DFT results

With r²SCAN+rVV10, we obtain for amorphous SiYAlOxNy (Si:Y:Al = 39:36:25, O:N = 80:20) (remark: a learned potential made the glass) a 300 K min. thermal conductivity (Cahill-Pohl) of 1.2 W/m-K, a κ_min (Cahill-Pohl, high-T limit) of 1.4 W/m-K, a longitudinal speed of sound of 6.44 km s⁻¹ and a S-wave velocity of 3.56 km s⁻¹. With r²SCAN+rVV10, we obtain for amorphous Zr₀.₄₇Hf₀.₂₉Y₀.₁₉Ti₀.₀₅O₁.₉₀₅ (remark: a learned potential made the glass) a 300 K min. thermal conductivity (Cahill-Pohl) of 1.0 W/m-K, a κ_min (Cahill-Pohl, high-T limit) of 1.2 W/m-K, a longitudinal speed of sound of 5.59 km s⁻¹ and a S-wave velocity of 2.84 km s⁻¹. Calculations on amorphous Si50La40B10 oxide with r²SCAN+rVV10 (remark: a learned potential made the glass) yield a 300 K min. thermal conductivity (Cahill-Pohl) of 0.87 W/m-K, a κ_min (Cahill-Pohl, high-T limit) of 0.95 W/m-K, a longitudinal speed of sound of 4.79 km s⁻¹ and a S-wave velocity of 2.55 km s⁻¹. With r²SCAN+rVV10, we obtain for amorphous Zn₀.₄₃In₀.₃Ga₀.₂₇O₁.₂₈ (remark: a learned potential made the glass) a 300 K min. thermal conductivity (Cahill-Pohl) of 0.97 W/m-K, a κ_min (Cahill-Pohl, high-T limit) of 1.1 W/m-K, a longitudinal speed of sound of 5.22 km s⁻¹ and a S-wave velocity of 2.61 km s⁻¹.